Computed values

| Crystal | Symmetry | Method | CIE 1976 lightness | CIELAB a* | Color parameter b* | CIE 1976 a,b chroma |
|---|---|---|---|---|---|---|
| Ga$_2$ZnFe$_5$ | I4/mmm, no. 139 | r²SCAN | 80 | 0.00 | 4 | 4 |
| HfPd5Cu2 | I4/mmm | r²SCAN | 82 | -3 | 0.00 | 3 |
| RhLa$_3$Te$_2$ | I4/mmm, no. 139 | r2SCAN+rVV10 | 60 | 2 | -6 | 6 |
| Zn$_6$CuY | R-3m, no. 166 | r²SCAN | 79 | 3 | -4 | 5 |